Simulation summary

layered LiCrO2 (space group R-3m); DFT-r2SCAN; average surface energy γ_avg of the Wulff particle 1.25 J/m²; fraction of the Wulff shape covered by the predominant {hkl} family 77 %; flatness of the equilibrium crystal shape 1.32; Wulff shape elongation 1; Wadell sphericity of the Wulff polyhedron 0.84; formation energy at a particle size of 5 nm -2.332 eV/atom
surface of H3C–Si–CH2–Si(O)(O)–F dimers strained by +1.5%; Quantum ESPRESSO (PBE, equivalent core); O 1s core-level shift -0.04 eV; Si(2p) core-electron binding energy shift at the right atom 3.64 eV
Tl2BaF4 (space group I4/mmm); r²SCAN+rVV10; mass density 7.23 g/cm³; E_hull (compound itself excluded from the hull) 14 meV/atom; energy of cohesion 4.37 eV/atom
InGaS3 (space group Cmc21); DFT-HSE06; ΔH_f -0.74 eV/atom
YSiCl5 (space group C2/m); r²SCAN+D4; mass density 2.28 g/cm³; E_hull (compound itself excluded from the hull) 243 meV/atom
ZnTe grown at 1000 °C (anion share 0.2) with Sb at a doping level of 10^17.75 cm⁻³; HSE (33% exact exchange) defect energies in mass action; log₁₀(p/cm⁻³) 16.78; decimal logarithm of the solubility in atoms per cubic centimetre 19.44; supersaturation in energy terms -0.728 eV
SnS grown at 360 °C (anion share 1) with Tl at a doping level of 10^18.5 cm⁻³; VASP (PBEsol with hybrid band edges) (remark: an upper limit); log₁₀ of the charge carried by compensating defects in e per cm³ 12
Y3Pd2 (space group R-3); DFT-r2SCAN; mass density 6.49 g/cm³; E_hull (compound itself excluded from the hull) 13 meV/atom; energy of cohesion 4.84 eV/atom; density of states at the Fermi level 1.03 per eV per atom
orthorhombic gadolinium molybdate; DFT-r2SCAN (remark: the magnetic order is undecided); magnetic moment per atom 0.00 μ_B/atom
Rh2Ge (space group Pnma), (112)-oriented surface; DFT-r2SCAN; surface formation energy 1.82 J/m²
type-B CoSi2/Si interface with 1/3 ML B in plane 1 and a doping concentration of 2.5 × 10²⁰ cm⁻³; our DFT code (PBE); work of separation 2.65 J/m²; energy depth of E_F within the slab's own electronic bands 0.0018 eV; log₁₀ of the contact resistivity for p-type doping -9.10 Ω cm²
B2 TiOs, (110)-oriented surface; PET-MAD, on structures that it relaxed and DFT didn't (remark: on (110), nearest to Os); N2 dissociation barrier from the adsorbed state, with energies and relaxed structures from a machine-learned interatomic potential 0.93 eV; E_TS for N2 dissociation (relaxed and evaluated with an ML potential) -0.59 eV